Relaxed structures from a DFT study of cyclo[CH2CH2CH2CHCHCH] adsorbed on Rh(100)

They can include metastable forms and reference structures, such as a clean host or a free molecule. Learned potentials proposed many of the starting structures, and made any amorphous part.

A slab (C6H9Rh80), relaxed in rev-vdW-DF2 with the first 48 atoms held:
95
Lattice="10.7803 0 0 0 10.7803 0 0 0 25" pbc="T T F"
Rh 0 0 6
Rh 2.695 0 6
Rh 5.39 0 6
Rh 8.085 0 6
Rh 0 2.695 6
Rh 2.695 2.695 6
Rh 5.39 2.695 6
Rh 8.085 2.695 6
Rh 0 5.39 6
Rh 2.695 5.39 6
Rh 5.39 5.39 6
Rh 8.085 5.39 6
Rh 0 8.085 6
Rh 2.695 8.085 6
Rh 5.39 8.085 6
Rh 8.085 8.085 6
Rh 1.347 1.347 7.906
Rh 4.043 1.347 7.906
Rh 6.738 1.347 7.906
Rh 9.433 1.347 7.906
Rh 1.347 4.043 7.906
Rh 4.043 4.043 7.906
Rh 6.738 4.043 7.906
Rh 9.433 4.043 7.906
Rh 1.347 6.738 7.906
Rh 4.043 6.738 7.906
Rh 6.738 6.738 7.906
Rh 9.433 6.738 7.906
Rh 1.347 9.433 7.906
Rh 4.043 9.433 7.906
Rh 6.738 9.433 7.906
Rh 9.433 9.433 7.906
Rh 0 0 9.811
Rh 2.695 0 9.811
Rh 5.39 0 9.811
Rh 8.085 0 9.811
Rh 0 2.695 9.811
Rh 2.695 2.695 9.811
Rh 5.39 2.695 9.811
Rh 8.085 2.695 9.811
Rh 0 5.39 9.811
Rh 2.695 5.39 9.811
Rh 5.39 5.39 9.811
Rh 8.085 5.39 9.811
Rh 0 8.085 9.811
Rh 2.695 8.085 9.811
Rh 5.39 8.085 9.811
Rh 8.085 8.085 9.811
Rh 9.431 1.35 11.73
Rh 1.357 1.358 11.741
Rh 6.728 1.356 11.746
Rh 1.354 4.032 11.747
Rh 6.739 4.04 11.736
Rh 9.435 4.04 11.733
Rh 1.35 6.726 11.733
Rh 4.043 6.74 11.724
Rh 6.744 6.744 11.721
Rh 9.436 6.741 11.725
Rh 1.344 9.431 11.723
Rh 4.039 9.434 11.727
Rh 6.735 9.442 11.731
Rh 9.431 9.431 11.725
Rh 4.037 1.358 11.761
Rh 4.042 4.043 11.755
Rh 5.417 5.424 13.531
Rh 8.095 5.394 13.55
Rh 5.389 8.088 13.549
Rh 2.667 10.749 13.539
Rh 10.769 10.775 13.549
Rh 8.092 0.002 13.552
Rh 5.383 2.729 13.642
Rh 8.084 2.697 13.558
Rh 10.767 2.689 13.553
Rh 2.686 5.411 13.554
Rh 10.772 5.39 13.555
Rh 0.002 8.084 13.555
Rh 2.698 8.085 13.55
Rh 8.084 8.088 13.554
Rh 5.401 10.765 13.559
Rh 2.677 2.641 13.724
H 4.533 0.294 15.475
C 3.579 3.45 15.616
H 3.316 4.525 15.624
C 5 3.116 15.706
C 2.557 2.495 15.883
H 5.64 3.994 15.89
H 1.564 2.892 16.122
H 2.235 0.38 16.235
C 4.366 0.778 16.477
H 6.371 1.616 16.466
C 2.898 1.196 16.58
C 5.333 1.948 16.623
H 4.589 10.77 17.212
H 2.648 1.346 17.651
H 5.279 2.33 17.664

A slab (C6H9Rh80), relaxed in rev-vdW-DF2 with the first 48 atoms held:
95
Lattice="10.7803 0 0 0 10.7803 0 0 0 25" pbc="T T F"
Rh 0 0 6
Rh 2.695 0 6
Rh 5.39 0 6
Rh 8.085 0 6
Rh 0 2.695 6
Rh 2.695 2.695 6
Rh 5.39 2.695 6
Rh 8.085 2.695 6
Rh 0 5.39 6
Rh 2.695 5.39 6
Rh 5.39 5.39 6
Rh 8.085 5.39 6
Rh 0 8.085 6
Rh 2.695 8.085 6
Rh 5.39 8.085 6
Rh 8.085 8.085 6
Rh 1.347 1.347 7.906
Rh 4.043 1.347 7.906
Rh 6.738 1.347 7.906
Rh 9.433 1.347 7.906
Rh 1.347 4.043 7.906
Rh 4.043 4.043 7.906
Rh 6.738 4.043 7.906
Rh 9.433 4.043 7.906
Rh 1.347 6.738 7.906
Rh 4.043 6.738 7.906
Rh 6.738 6.738 7.906
Rh 9.433 6.738 7.906
Rh 1.347 9.433 7.906
Rh 4.043 9.433 7.906
Rh 6.738 9.433 7.906
Rh 9.433 9.433 7.906
Rh 0 0 9.811
Rh 2.695 0 9.811
Rh 5.39 0 9.811
Rh 8.085 0 9.811
Rh 0 2.695 9.811
Rh 2.695 2.695 9.811
Rh 5.39 2.695 9.811
Rh 8.085 2.695 9.811
Rh 0 5.39 9.811
Rh 2.695 5.39 9.811
Rh 5.39 5.39 9.811
Rh 8.085 5.39 9.811
Rh 0 8.085 9.811
Rh 2.695 8.085 9.811
Rh 5.39 8.085 9.811
Rh 8.085 8.085 9.811
Rh 1.351 1.35 11.727
Rh 4.043 1.347 11.726
Rh 9.433 1.349 11.723
Rh 6.735 1.351 11.727
Rh 1.344 4.046 11.739
Rh 4.043 4.043 11.732
Rh 6.741 4.047 11.739
Rh 1.338 6.728 11.745
Rh 4.042 6.737 11.727
Rh 6.747 6.728 11.745
Rh 1.346 9.43 11.728
Rh 4.042 9.438 11.722
Rh 6.739 9.43 11.727
Rh 9.433 9.431 11.73
Rh 9.432 4.051 11.76
Rh 9.432 6.735 11.76
Rh 8.087 0.009 13.549
Rh 10.778 0.009 13.549
Rh 0.012 2.675 13.542
Rh 8.074 2.675 13.543
Rh 2.71 8.089 13.545
Rh 5.374 8.089 13.545
Rh 2.694 0 13.555
Rh 5.391 0 13.555
Rh 2.7 2.695 13.554
Rh 5.385 2.695 13.554
Rh 2.704 5.392 13.552
Rh 5.379 5.392 13.552
Rh 0.023 8.114 13.57
Rh 8.062 8.115 13.569
Rh 0.018 5.407 13.665
Rh 8.063 5.41 13.67
H 8.132 7.839 15.548
H 10.742 7.815 15.547
H 9.398 3.845 15.737
C 9.408 4.938 15.672
C 8.151 5.626 15.792
C 10.68 5.602 15.785
H 0.728 4.962 16.112
H 7.309 5.003 16.116
C 8.168 7.035 16.353
C 10.691 7.009 16.35
H 0.831 7.173 16.931
H 7.253 7.219 16.935
C 9.433 7.306 17.171
H 9.444 8.348 17.523
H 9.427 6.653 18.063

A slab (C6H9Rh80), relaxed in rev-vdW-DF2 with the first 48 atoms held:
95
Lattice="10.7803 0 0 0 10.7803 0 0 0 25" pbc="T T F"
Rh 0 0 6
Rh 2.695 0 6
Rh 5.39 0 6
Rh 8.085 0 6
Rh 0 2.695 6
Rh 2.695 2.695 6
Rh 5.39 2.695 6
Rh 8.085 2.695 6
Rh 0 5.39 6
Rh 2.695 5.39 6
Rh 5.39 5.39 6
Rh 8.085 5.39 6
Rh 0 8.085 6
Rh 2.695 8.085 6
Rh 5.39 8.085 6
Rh 8.085 8.085 6
Rh 1.347 1.347 7.906
Rh 4.043 1.347 7.906
Rh 6.738 1.347 7.906
Rh 9.433 1.347 7.906
Rh 1.347 4.043 7.906
Rh 4.043 4.043 7.906
Rh 6.738 4.043 7.906
Rh 9.433 4.043 7.906
Rh 1.347 6.738 7.906
Rh 4.043 6.738 7.906
Rh 6.738 6.738 7.906
Rh 9.433 6.738 7.906
Rh 1.347 9.433 7.906
Rh 4.043 9.433 7.906
Rh 6.738 9.433 7.906
Rh 9.433 9.433 7.906
Rh 0 0 9.811
Rh 2.695 0 9.811
Rh 5.39 0 9.811
Rh 8.085 0 9.811
Rh 0 2.695 9.811
Rh 2.695 2.695 9.811
Rh 5.39 2.695 9.811
Rh 8.085 2.695 9.811
Rh 0 5.39 9.811
Rh 2.695 5.39 9.811
Rh 5.39 5.39 9.811
Rh 8.085 5.39 9.811
Rh 0 8.085 9.811
Rh 2.695 8.085 9.811
Rh 5.39 8.085 9.811
Rh 8.085 8.085 9.811
Rh 9.432 1.35 11.731
Rh 1.357 1.357 11.741
Rh 6.728 1.357 11.745
Rh 1.354 4.031 11.747
Rh 6.74 4.04 11.735
Rh 9.436 4.04 11.733
Rh 1.351 6.726 11.734
Rh 4.043 6.74 11.725
Rh 6.743 6.745 11.721
Rh 9.436 6.741 11.725
Rh 1.344 9.431 11.723
Rh 4.039 9.435 11.727
Rh 6.735 9.443 11.732
Rh 9.431 9.431 11.725
Rh 4.037 1.358 11.761
Rh 4.042 4.044 11.753
Rh 5.418 5.426 13.531
Rh 8.095 5.395 13.549
Rh 5.389 8.089 13.549
Rh 2.668 10.749 13.54
Rh 10.77 10.775 13.549
Rh 8.092 0.003 13.552
Rh 5.383 2.735 13.64
Rh 8.085 2.697 13.558
Rh 10.768 2.689 13.553
Rh 2.686 5.41 13.556
Rh 10.772 5.39 13.554
Rh 0.002 8.084 13.555
Rh 2.698 8.084 13.551
Rh 8.084 8.088 13.554
Rh 5.401 10.767 13.56
Rh 2.68 2.638 13.726
H 4.621 0.326 15.489
C 3.563 3.462 15.611
H 3.27 4.529 15.629
C 4.994 3.164 15.693
C 2.571 2.478 15.883
H 5.611 4.061 15.867
H 1.567 2.844 16.127
H 2.317 0.35 16.22
C 4.432 0.815 16.484
H 6.409 1.715 16.472
C 2.95 1.186 16.575
C 5.361 2.016 16.623
H 4.676 0.041 17.228
H 2.686 1.321 17.644
H 5.292 2.405 17.661

A slab (C6H9Rh80), relaxed in rev-vdW-DF2 with the first 48 atoms held:
95
Lattice="10.7803 0 0 0 10.7803 0 0 0 25" pbc="T T F"
Rh 0 0 6
Rh 2.695 0 6
Rh 5.39 0 6
Rh 8.085 0 6
Rh 0 2.695 6
Rh 2.695 2.695 6
Rh 5.39 2.695 6
Rh 8.085 2.695 6
Rh 0 5.39 6
Rh 2.695 5.39 6
Rh 5.39 5.39 6
Rh 8.085 5.39 6
Rh 0 8.085 6
Rh 2.695 8.085 6
Rh 5.39 8.085 6
Rh 8.085 8.085 6
Rh 1.347 1.347 7.906
Rh 4.043 1.347 7.906
Rh 6.738 1.347 7.906
Rh 9.433 1.347 7.906
Rh 1.347 4.043 7.906
Rh 4.043 4.043 7.906
Rh 6.738 4.043 7.906
Rh 9.433 4.043 7.906
Rh 1.347 6.738 7.906
Rh 4.043 6.738 7.906
Rh 6.738 6.738 7.906
Rh 9.433 6.738 7.906
Rh 1.347 9.433 7.906
Rh 4.043 9.433 7.906
Rh 6.738 9.433 7.906
Rh 9.433 9.433 7.906
Rh 0 0 9.811
Rh 2.695 0 9.811
Rh 5.39 0 9.811
Rh 8.085 0 9.811
Rh 0 2.695 9.811
Rh 2.695 2.695 9.811
Rh 5.39 2.695 9.811
Rh 8.085 2.695 9.811
Rh 0 5.39 9.811
Rh 2.695 5.39 9.811
Rh 5.39 5.39 9.811
Rh 8.085 5.39 9.811
Rh 0 8.085 9.811
Rh 2.695 8.085 9.811
Rh 5.39 8.085 9.811
Rh 8.085 8.085 9.811
Rh 1.342 1.342 11.73
Rh 4.046 1.345 11.737
Rh 6.741 1.349 11.731
Rh 9.435 1.355 11.74
Rh 1.345 4.047 11.737
Rh 4.045 4.045 11.736
Rh 6.74 4.044 11.732
Rh 9.439 4.037 11.749
Rh 1.349 6.741 11.731
Rh 4.044 6.74 11.732
Rh 6.737 6.737 11.729
Rh 9.43 6.732 11.729
Rh 1.355 9.435 11.741
Rh 4.037 9.439 11.749
Rh 6.732 9.43 11.729
Rh 9.431 9.431 11.724
Rh 5.405 2.699 13.55
Rh 2.699 5.406 13.55
Rh 10.777 8.073 13.544
Rh 8.072 10.777 13.544
Rh 10.761 10.761 13.549
Rh 2.679 0.023 13.648
Rh 5.398 -0.001 13.554
Rh 0.023 2.68 13.647
Rh 2.678 2.679 13.567
Rh 8.083 2.696 13.562
Rh 5.389 5.389 13.556
Rh 8.083 5.39 13.557
Rh 10.779 5.398 13.554
Rh 2.696 8.083 13.562
Rh 5.39 8.084 13.557
Rh 8.088 8.088 13.554
H 10.489 10.497 15.495
C 2.119 2.122 15.566
C 2.511 0.712 15.692
C 0.71 2.517 15.692
H 2.868 2.87 15.895
H 3.575 0.602 15.956
H 0.601 3.581 15.954
H 9.535 1.816 16.348
H 1.806 9.539 16.349
C 0.134 0.142 16.455
C 10.601 1.629 16.556
C 1.621 10.605 16.556
H 10.352 10.361 17.22
H 10.768 1.949 17.606
H 1.941 10.772 17.607

A slab (C6H9Rh80), relaxed in rev-vdW-DF2 with the first 48 atoms held:
95
Lattice="10.7803 0 0 0 10.7803 0 0 0 25" pbc="T T F"
Rh 0 0 6
Rh 2.695 0 6
Rh 5.39 0 6
Rh 8.085 0 6
Rh 0 2.695 6
Rh 2.695 2.695 6
Rh 5.39 2.695 6
Rh 8.085 2.695 6
Rh 0 5.39 6
Rh 2.695 5.39 6
Rh 5.39 5.39 6
Rh 8.085 5.39 6
Rh 0 8.085 6
Rh 2.695 8.085 6
Rh 5.39 8.085 6
Rh 8.085 8.085 6
Rh 1.347 1.347 7.906
Rh 4.043 1.347 7.906
Rh 6.738 1.347 7.906
Rh 9.433 1.347 7.906
Rh 1.347 4.043 7.906
Rh 4.043 4.043 7.906
Rh 6.738 4.043 7.906
Rh 9.433 4.043 7.906
Rh 1.347 6.738 7.906
Rh 4.043 6.738 7.906
Rh 6.738 6.738 7.906
Rh 9.433 6.738 7.906
Rh 1.347 9.433 7.906
Rh 4.043 9.433 7.906
Rh 6.738 9.433 7.906
Rh 9.433 9.433 7.906
Rh 0 0 9.811
Rh 2.695 0 9.811
Rh 5.39 0 9.811
Rh 8.085 0 9.811
Rh 0 2.695 9.811
Rh 2.695 2.695 9.811
Rh 5.39 2.695 9.811
Rh 8.085 2.695 9.811
Rh 0 5.39 9.811
Rh 2.695 5.39 9.811
Rh 5.39 5.39 9.811
Rh 8.085 5.39 9.811
Rh 0 8.085 9.811
Rh 2.695 8.085 9.811
Rh 5.39 8.085 9.811
Rh 8.085 8.085 9.811
Rh 1.347 1.347 11.732
Rh 4.043 1.347 11.726
Rh 6.732 1.348 11.722
Rh 9.434 1.348 11.727
Rh 1.344 4.046 11.739
Rh 4.04 4.039 11.727
Rh 6.74 4.044 11.727
Rh 9.443 4.052 11.745
Rh 4.041 6.738 11.723
Rh 6.74 6.738 11.73
Rh 1.343 9.429 11.739
Rh 4.04 9.436 11.727
Rh 6.74 9.431 11.727
Rh 9.443 9.423 11.745
Rh 1.339 6.738 11.76
Rh 9.435 6.738 11.76
Rh 8.081 0.016 13.545
Rh 8.082 2.68 13.545
Rh 2.715 5.378 13.543
Rh 5.382 5.392 13.549
Rh 2.715 8.097 13.543
Rh 5.382 8.083 13.549
Rh 2.695 0.005 13.554
Rh 10.778 0.011 13.552
Rh 2.696 2.69 13.554
Rh 5.39 2.696 13.555
Rh 10.778 2.685 13.552
Rh 8.056 5.367 13.569
Rh 8.056 8.108 13.569
Rh 5.39 10.779 13.555
Rh 10.762 5.371 13.665
Rh 10.761 8.107 13.669
H 8.35 5.434 15.547
H 8.335 8.042 15.548
C 0.45 6.756 15.671
H 1.544 6.761 15.736
C 10.563 5.487 15.785
C 10.548 8.015 15.791
H 0.419 4.656 16.112
H 0.393 8.855 16.116
C 9.155 5.481 16.35
C 9.139 8.003 16.352
H 8.987 4.562 16.931
H 8.959 8.92 16.934
C 8.863 6.74 17.171
H 7.821 6.733 17.523
H 9.516 6.743 18.063
